With RPBE//r²SCAN+rVV10, we obtain for the reaction O-SiMe3* + AlMe2(OiPr) → O-AlMe(OiPr)* + SiMe4 (inhibitor's displacement; following O-H* + SiMe3(NMe2) → O-SiMe3* + HNMe2; the grafted Si is bonded to one O of the surface) on α-cristobalite SiO2(101) with 4.9 single Si-OH groups per nm² (surface cell area 1.63 nm²) (remark: not checked against measurements) a binding energy before reaction (negative if bound) of -0.06 eV, a net reaction energy including product desorption, from separated reactants to separated products of -0.91 eV, a reaction energy ΔE, separated reactants → separated products, at the most favorable site found of -1.10 eV, an energy of reaction from isolated reactants to adsorbed products, before any product desorbs of -0.56 eV and an energy cost of desorbing the gaseous product from the surface of -0.34 eV.
Calculations on the reaction BH3(g) → BH2* + H* (dissociative adsorption) at the two atoms of one dimer (bare Si and bare Si) on clean Si(001)-(2×1) under −3.0% biaxial strain (surface cell area 2.22 nm²) with RPBE//r²SCAN+rVV10 (remark: not checked against measurements) yield a binding energy before reaction (negative if bound) of -1.55 eV and an energy of reaction, from isolated reactants to product of -1.52 eV.
With rev-vdW-DF2//r²SCAN+rVV10, we obtain for the etch step (*Ge)(*Si)SiF2 + HF(g) → (*Si)SiF3 + *GeH (HF breaking the Si-Ge back bond; once the site has reacted with 1 HF) on Si0.5Ge0.5(100)-(2×1), with one H on each dimer atom (one Si at the site starts with bonds of 1.60 and 1.60 Å to F, 2.35 Å to another Si and 2.38 Å to Ge, simulation cell of 1.22 nm²) (remark: not checked against measurements; one random arrangement of the alloy) an initial-state adsorption energy E_ads (negative values indicate binding) of -0.15 eV and a reaction energy referenced to the separated reactants of -0.90 eV.